First-principles data

When ZrNiAuSi2 (zirconium nickel gold silicide) (I-4m2, no. 119) is calculated with rSCAN, the electronic DOS in a window of about ±0.4 eV centered on the Fermi energy is 0.358 states/eV per atom.

We ran DFT (PBEsol) on La2Ir2Zn (Immm) and found that its electronic DOS in a window of about ±0.4 eV centered on the Fermi energy is 0.650 states/eV per atom.

We ran DFT (r2SCAN) on CoPdGe2 (cobalt palladium germanide) (P2_1/c, no. 14) (2 + 2 superlattice) and found that its electronic DOS in a window of about ±0.4 eV centered on the Fermi energy is 0.347 states/eV per atom.

We ran DFT (PBEsol) on intermetallic Ta3Fe (Cmcm, no. 63) and found that its electronic DOS in a window of about ±0.4 eV centered on the Fermi energy is 0.819 states/eV per atom.

We ran DFT (LDA) on GePoTe (P2_1/m, no. 11) and found that its electronic DOS in a window of about ±0.4 eV centered on the Fermi energy is 0.481 states/eV per atom.

When A15 Mo3Si (Pm-3n, no. 223) is calculated with HSEsol (remark: doubtful: the k-mesh, or the interpolation on it, may be too coarse), the electronic DOS in a window of about ±0.4 eV centered on the Fermi energy is 0.383 states/eV per atom.

We ran hybrid DFT (HSE06) on intermetallic CoInSn (P4/mbm, no. 127) (1 + 1 superlattice) and found that its electronic DOS in a window of about ±0.4 eV centered on the Fermi energy is 0.413 states/eV per atom.

When Re2S2SeTe (P3m1) is calculated with DFT (LDA), the electronic DOS in a window of about ±0.4 eV centered on the Fermi energy is 0.815 states/eV per atom.